formula	symmetry	case	functional	remark	result
conversion of Mo(PF3)6(g) + 3 O2(g) into elemental Mo(s) + 6 POF3(g)	-	-	rev-vdW-DF2	this method missed its lab check, putting depositions too far uphill	electronic reaction energy -13.56 eV; reaction free energy with each gas at 1 bar (200 °C) -14.87 eV; reaction free energy with each gas at 1 bar (300 °C) -15.13 eV; reaction free energy with each gas at 1 bar (400 °C) -15.38 eV
reaction Ru(Me-amd)2(CO)2* + H* → Ru(Me-amd)(CO)2* + HMe-amd* on Ru(10-15)	-	HMe-amd: N,N'-dimethylacetamidine, Me-amd: N,N'-dimethylacetamidinate	harmonic transition-state theory on RPBE//rev-vdW-DF2	a lower path, on which other bonds change too, may exist; only an estimate, as no saddle converged; further bonds break past the saddle	log10 of the forward rate constant in s⁻¹ (200 °C, per site at unit coverages) 3.1; log10 of the forward rate constant in s⁻¹ (300 °C, per site at unit coverages) 5.0; log10 of the forward rate constant in s⁻¹ (400 °C, per site at unit coverages) 6.4; log10 of the backward rate constant in s⁻¹ (300 °C, per site at unit coverages) -8.2
gaseous triethoxoantimony (Sb(OEt)3)	-	C atom (bonded to 3 H and C; one of 3 alike), isolated molecular species	r²SCAN ΔSCF on r²SCAN+rVV10 geometries	its lab check passed, but lacked some of these elements	core-level C 1s binding energy (from the vacuum level, calibrated to one measured line) 290.44 eV; core-level C 1s binding-energy shift (relative to C bonded to 4 H in gaseous CH4) -0.40 eV; initial-state part of the C 1s shift (relative to C bonded to 4 H in gaseous CH4) 0.24 eV; final-state (screening) part of the C 1s shift (relative to C bonded to 4 H in gaseous CH4) -0.64 eV
β-Si3N4(0001) with 6.0 NH2 and 6.0 NH per nm²	-	Hf atom (in C4H14HfN3; bonded to 3 N, and to 2 N of the surface) of the adsorbed product of the step N-Hf(NMe2)3* + NH3 → N-Hf(NH2)(NMe2)2* + HNMe2 (earlier: Hf(NMe2)4 binds at N-H and loses NMe2 as HNMe2), coverage 0.67 per nm²	r²SCAN ΔSCF on r²SCAN+rVV10 geometries	its lab check passed, but had no case like this; its calibration, in a metal, may not carry over; the product may have lower forms; less sure for a transition metal in a compound	core-level Hf 4f7/2 binding energy (from the vacuum level of the adsorbate-free surface, calibrated to one measured line) 19.08 eV
Ag	Fm-3m	Ag-site Al at the (111) ISF	r²SCAN (VASP)	this method missed its lab check; no larger than its uncertainty	change in the fault energy per 1% of sites (estimated for a dilute random solution) -0.7 mJ/m²
methylated amorphous SiO2 with 2.8 Si-CH3/nm² and 1.4 OH/nm² (model of SiOCH)	-	reaction O-H* + Ru(EtCp)2 → O-Ru(EtCp)* + EtCpH (Ru(EtCp)2 = bis(ethylcyclopentadienyl)ruthenium) at a full inhibitor layer of 1,3-diisopropylimidazol-2-ylidene (bound by IiPr + H* → C9H17N2*; 0.7 per nm²), lateral cell area 1.45 nm², under 10 Pa of gas	transition-state theory on ωB97M-V//r²SCAN+rVV10	not checked against measurements; one patch of a glass that a learned potential made; the slab may have a lower form; with estimated vibrations	Arrhenius activation energy of the reaction from the adsorbed state (250 °C) 3.09 eV; log10 of the rate constant of the reaction from the adsorbed state in s⁻¹ (250 °C) -16.6; log10 of the reverse rate constant in s⁻¹ (250 °C) 7.5; Arrhenius activation energy of desorption of the gaseous product (250 °C) 1.12 eV; log10 of the rate constant of desorption of the gaseous product in s⁻¹ (250 °C) 8.4; log10 of the reaction probability per collision (250 °C) -26.8
amorphous oxide with a metal composition of In:Ga:Zn = 5:1:6	-	O atom (bonded to 4 Zn; 3.18 Å from the defect) at an O vacancy (charge 0; the missing O was bonded to 2 In and 2 Zn; nearest metals Zn at 1.7 Å, In at 1.8 Å, In at 2.0 Å, Zn at 2.4 Å and Zn at 3.1 Å)	HSE06 on r²SCAN geometries	such values missed their lab check; a learned potential made the glass	quadrupole coupling C_Q of ¹⁷O -2.11 MHz
indium gallium oxide (amorphous, 1 In per 5 Ga)	-	H atom (of a hydroxyl; nearest O at 0.997 and 1.67 Å; its O has Ga at 1.90 Å (which has 4 O), Ga at 1.93 Å (5 O)) at an O vacancy holding two H (charge +2; as one H on metal and a hydroxyl; the missing O was bonded to 1 In and 3 Ga; nearest metals Ga at 1.9 Å, Ga at 2.2 Å, Ga at 2.3 Å, In at 2.5 Å and Ga at 3.6 Å)	r²SCAN	such values missed their lab check, which had only other elements; a learned potential made the glass	quadrupole coupling C_Q of ²H 0.198 MHz; field-gradient asymmetry η 0.09
MgO	Fm-3m	Mg PKA, primary knock-on atom with 6 bonds to O, given 35.7 eV of kinetic energy roughly 3° from [110], 43° from head-on with a bonded neighbor, aimed 0.1 Å wide of the Mg atom 3.0 Å ahead, one 184-atom simulation at 0 K	r²SCAN molecular dynamics	-	potential energy over the perfect crystal's (at 34.86 fs) 19.25 eV; potential energy over the perfect crystal's (at 52.02 fs) 21.47 eV
C	Fd-3m	in tension along [100], other stresses relaxed	HSE06 on r²SCAN geometries	the same calculation in r2SCAN missed its lab check	ideal tensile strength (estimated at r2SCAN's peak strain) 227.7 GPa
Heusler HfNi2Sn	-	at the r2SCAN equilibrium geometry	HSE06 + Boltzmann transport with a constant mean free path	the same calculation in r2SCAN missed its lab check	apparent carrier density from the size of the mean Hall coefficient at 295 K 1.66 ×10²² cm⁻³; Hall mobility at 295 K per nm of mean free path 2.39 cm²/(V s)
gas-phase reaction HfCl(NMe2)3 → HfCl(NMe2)2 + NMe2	-	-	ωB97M(2)//PBE0-D3(BJ)	not checked against measurements	bond dissociation enthalpy at 298 K 409.8 kJ/mol